Calculated properties

compound & symmetry & method & result \\
\hline
Ho2HfS5 & Pnma & DFT-r2SCAN & r.m.s. amplitude of vibration of holmium parallel to the a axis at 298 K 0.083 angstrom; b-axis RMS displacement of Ho at 298 K 0.076 angstrom; Ho c-axis RMS displacement at 298 K 0.079 angstrom; r.m.s. amplitude of vibration of hafnium parallel to the a axis at 298 K 0.074 angstrom; b-axis RMS displacement of Hf at 298 K 0.069 angstrom; Hf c-axis RMS displacement at 298 K 0.070 angstrom \\
Ba$_6$Ca$_2$RuIr$_3$O$_{18}$ & Cm & DFT-r2SCAN & r.m.s. amplitude of vibration of barium parallel to the a axis at 298 K 0.098 angstrom; b-axis RMS displacement of Ba at 298 K 0.096 angstrom; Ba c-axis RMS displacement at 298 K 0.115 angstrom; r.m.s. amplitude of vibration of calcium parallel to the a axis at 298 K 0.073 angstrom; b-axis RMS displacement of Ca at 298 K 0.073 angstrom; Ca c-axis RMS displacement at 298 K 0.076 angstrom \\
Ca$_3$Mn$_2$Si$_4$O$_{14}$ & C2/c & r2SCAN+U & r.m.s. amplitude of vibration of silicon parallel to the a axis at 298 K 0.070 angstrom; b-axis RMS displacement of Si at 298 K 0.073 angstrom; Si c-axis RMS displacement at 298 K 0.069 angstrom; r.m.s. amplitude of vibration of oxygen parallel to the a axis at 298 K 0.091 angstrom; b-axis RMS displacement of O at 298 K 0.093 angstrom; O c-axis RMS displacement at 298 K 0.084 angstrom \\
Ca5MnS6 & C2/m & DFT-r2SCAN & r.m.s. amplitude of vibration of sulfur parallel to the a axis at 298 K 0.089 angstrom; b-axis RMS displacement of S at 298 K 0.089 angstrom; S c-axis RMS displacement at 298 K 0.089 angstrom \\
ScNiSn & Pnma & DFT-r2SCAN & r.m.s. amplitude of vibration of scandium parallel to the a axis at 298 K 0.084 angstrom; b-axis RMS displacement of Sc at 298 K 0.098 angstrom; Sc c-axis RMS displacement at 298 K 0.096 angstrom; r.m.s. amplitude of vibration of nickel parallel to the a axis at 298 K 0.114 angstrom; b-axis RMS displacement of Ni at 298 K 0.087 angstrom; Ni c-axis RMS displacement at 298 K 0.087 angstrom \\
CuRhSnS4 & Imma & DFT-r2SCAN & r.m.s. amplitude of vibration of tin parallel to the a axis at 298 K 0.085 angstrom; b-axis RMS displacement of Sn at 298 K 0.075 angstrom; Sn c-axis RMS displacement at 298 K 0.076 angstrom; r.m.s. amplitude of vibration of sulfur parallel to the a axis at 298 K 0.074 angstrom; b-axis RMS displacement of S at 298 K 0.078 angstrom; S c-axis RMS displacement at 298 K 0.075 angstrom \\
Ca$_3$Ta$_2$O$_8$ & Cmce & DFT-r2SCAN & r.m.s. amplitude of vibration of calcium parallel to the a axis at 298 K 0.077 angstrom; b-axis RMS displacement of Ca at 298 K 0.094 angstrom; Ca c-axis RMS displacement at 298 K 0.086 angstrom; r.m.s. amplitude of vibration of tantalum parallel to the a axis at 298 K 0.079 angstrom; b-axis RMS displacement of Ta at 298 K 0.069 angstrom; Ta c-axis RMS displacement at 298 K 0.072 angstrom \\
Na$_3$MoO$_4$Cl & P4/nmm & DFT-r2SCAN & Cl c-axis RMS displacement at 298 K 0.099 angstrom; root-mean-square displacement of chlorine perpendicular to the c axis at 298 K 0.130 angstrom \\
ordered Mg$_{0.5}$Cd$_{0.5}$Te & Pmn2$_1$ & r2SCAN+rVV10 & r.m.s. amplitude of vibration of tellurium parallel to the a axis at 298 K 0.140 angstrom; b-axis RMS displacement of Te at 298 K 0.146 angstrom; Te c-axis RMS displacement at 298 K 0.139 angstrom \\
CsRbAuSb & P2$_1$/m & r2SCAN+rVV10 & r.m.s. amplitude of vibration of cesium parallel to the a axis at 298 K 0.187 angstrom; b-axis RMS displacement of Cs at 298 K 0.213 angstrom; Cs c-axis RMS displacement at 298 K 0.180 angstrom; r.m.s. amplitude of vibration of rubidium parallel to the a axis at 298 K 0.180 angstrom; b-axis RMS displacement of Rb at 298 K 0.175 angstrom; Rb c-axis RMS displacement at 298 K 0.188 angstrom \\
K$_2$EuF$_6$ & Immm & DFT-r2SCAN & r.m.s. amplitude of vibration of potassium parallel to the a axis at 298 K 0.124 angstrom; b-axis RMS displacement of K at 298 K 0.113 angstrom; K c-axis RMS displacement at 298 K 0.122 angstrom; r.m.s. amplitude of vibration of europium parallel to the a axis at 298 K 0.080 angstrom; b-axis RMS displacement of Eu at 298 K 0.092 angstrom; Eu c-axis RMS displacement at 298 K 0.091 angstrom \\
CuCo3Sn2S8 & Imm2 & DFT-r2SCAN & r.m.s. amplitude of vibration of tin parallel to the a axis at 298 K 0.085 angstrom; b-axis RMS displacement of Sn at 298 K 0.075 angstrom; Sn c-axis RMS displacement at 298 K 0.078 angstrom; r.m.s. amplitude of vibration of sulfur parallel to the a axis at 298 K 0.077 angstrom; b-axis RMS displacement of S at 298 K 0.080 angstrom; S c-axis RMS displacement at 298 K 0.076 angstrom \\
PrY3S6 & P21/m & DFT-r2SCAN & r.m.s. amplitude of vibration of praseodymium parallel to the a axis at 298 K 0.083 angstrom; b-axis RMS displacement of Pr at 298 K 0.077 angstrom; Pr c-axis RMS displacement at 298 K 0.085 angstrom; r.m.s. amplitude of vibration of yttrium parallel to the a axis at 298 K 0.090 angstrom; b-axis RMS displacement of Y at 298 K 0.083 angstrom; Y c-axis RMS displacement at 298 K 0.085 angstrom \\
TcCl3 & C2/m & r2SCAN+rVV10 & r.m.s. amplitude of vibration of technetium parallel to the a axis at 298 K 0.088 angstrom; b-axis RMS displacement of Tc at 298 K 0.070 angstrom; Tc c-axis RMS displacement at 298 K 0.119 angstrom; r.m.s. amplitude of vibration of chlorine parallel to the a axis at 298 K 0.113 angstrom; b-axis RMS displacement of Cl at 298 K 0.096 angstrom; Cl c-axis RMS displacement at 298 K 0.135 angstrom \\
Ba(OCN)I & Pnma & DFT-r2SCAN & r.m.s. amplitude of vibration of oxygen parallel to the a axis at 298 K 0.140 angstrom; b-axis RMS displacement of O at 298 K 0.173 angstrom; O c-axis RMS displacement at 298 K 0.123 angstrom; r.m.s. amplitude of vibration of nitrogen parallel to the a axis at 298 K 0.159 angstrom; b-axis RMS displacement of N at 298 K 0.137 angstrom; N c-axis RMS displacement at 298 K 0.121 angstrom \\
Li$_2$(BH$_4$)(NH$_2$) & R-3 & DFT-r2SCAN & Li c-axis RMS displacement at 298 K 0.181 angstrom; root-mean-square displacement of lithium perpendicular to the c axis at 298 K 0.158 angstrom; B c-axis RMS displacement at 298 K 0.167 angstrom; root-mean-square displacement of boron perpendicular to the c axis at 298 K 0.152 angstrom; N c-axis RMS displacement at 298 K 0.166 angstrom; root-mean-square displacement of nitrogen perpendicular to the c axis at 298 K 0.148 angstrom \\
Mn$_3$TiO$_8$ & P6$_3$mc & r2SCAN+U & Mn c-axis RMS displacement at 298 K 0.064 angstrom; root-mean-square displacement of manganese perpendicular to the c axis at 298 K 0.053 angstrom; Ti c-axis RMS displacement at 298 K 0.059 angstrom; root-mean-square displacement of titanium perpendicular to the c axis at 298 K 0.066 angstrom; O c-axis RMS displacement at 298 K 0.072 angstrom; root-mean-square displacement of oxygen perpendicular to the c axis at 298 K 0.066 angstrom \\
KCoPO4·H2O & Pc & r2SCAN+U & r.m.s. amplitude of vibration of hydrogen parallel to the a axis at 298 K 0.183 angstrom; b-axis RMS displacement of H at 298 K 0.173 angstrom; H c-axis RMS displacement at 298 K 0.170 angstrom; r.m.s. amplitude of vibration of phosphorus parallel to the a axis at 298 K 0.082 angstrom; b-axis RMS displacement of P at 298 K 0.083 angstrom; P c-axis RMS displacement at 298 K 0.081 angstrom \\
ordered RuSb$_{0.5}$As$_{1.5}$ & Pm & DFT-r2SCAN & r.m.s. amplitude of vibration of arsenic parallel to the a axis at 298 K 0.059 angstrom; b-axis RMS displacement of As at 298 K 0.066 angstrom; As c-axis RMS displacement at 298 K 0.061 angstrom \\
Ba$_2$SrB$_2$S$_6$ & C2/m & r2SCAN+rVV10 & r.m.s. amplitude of vibration of barium parallel to the a axis at 298 K 0.104 angstrom; b-axis RMS displacement of Ba at 298 K 0.132 angstrom; Ba c-axis RMS displacement at 298 K 0.131 angstrom; r.m.s. amplitude of vibration of strontium parallel to the a axis at 298 K 0.106 angstrom; b-axis RMS displacement of Sr at 298 K 0.134 angstrom; Sr c-axis RMS displacement at 298 K 0.121 angstrom \\
Rb$_2$Al$_2$Sb$_3$ & C2/m & r2SCAN+rVV10 & r.m.s. amplitude of vibration of antimony parallel to the a axis at 298 K 0.114 angstrom; b-axis RMS displacement of Sb at 298 K 0.161 angstrom; Sb c-axis RMS displacement at 298 K 0.114 angstrom \\
Sr10MgRu4O20 & I4/m & DFT-r2SCAN & Sr c-axis RMS displacement at 298 K 0.068 angstrom; root-mean-square displacement of strontium perpendicular to the c axis at 298 K 0.085 angstrom; Mg c-axis RMS displacement at 298 K 0.078 angstrom; root-mean-square displacement of magnesium perpendicular to the c axis at 298 K 0.062 angstrom; Ru c-axis RMS displacement at 298 K 0.058 angstrom; root-mean-square displacement of ruthenium perpendicular to the c axis at 298 K 0.051 angstrom \\
KBS$_2$O$_8$ & P4/ncc & DFT-r2SCAN & K c-axis RMS displacement at 298 K 0.118 angstrom; root-mean-square displacement of potassium perpendicular to the c axis at 298 K 0.146 angstrom; B c-axis RMS displacement at 298 K 0.084 angstrom; root-mean-square displacement of boron perpendicular to the c axis at 298 K 0.107 angstrom; S c-axis RMS displacement at 298 K 0.094 angstrom; root-mean-square displacement of sulfur perpendicular to the c axis at 298 K 0.097 angstrom \\
Cu2InGaSe4 & I-4 & DFT-r2SCAN & Se c-axis RMS displacement at 298 K 0.101 angstrom; root-mean-square displacement of selenium perpendicular to the c axis at 298 K 0.100 angstrom \\